## trigonal Zr2SSe2Te [P3m1, #156]
HSE06+D3(BJ) results
cell volume per atom: 24.2 Å3/atom

## NbTa3 [P4/mmm]
DFT (PBEsol) results
B_0: 202 GPa

## 3R-MoSe2 [R3m], -1% uniaxial strain along [11-20]
GFN1-xTB (tight binding) results
remark: doubtful: it relaxed to a cell whose proportions differ from the given one's by over 8%
cell volume per atom: 20.0 Å3/atom

## Sr2IrRuFe2Pb4 [C222]
r2SCAN meta-GGA results
total magnetic moment per atom: 0.60 μ_B/atom